Simulation summary

With r2SCAN+rVV10, we obtain for an inhibitor layer of pinacolborane (bound by HBpin + H* → BC6H12O2* + H2) on a-Al₂O₃ slab with 7.2 surface OH per nm² (supercell area 1.11 nm², surface density 0.9 molecules per nm²) (remark: one patch of a glass that a learned potential made; the slab has a lower form) a mean d_B-O at the adsorbate-surface interface of 1.32 Å, a mean Q_Bader of a molecule's largest adsorbed fragment of 0.81 e and a Δμ per cell vs. the uninhibited surface (positive for positive end outward) of 0.17 e Å.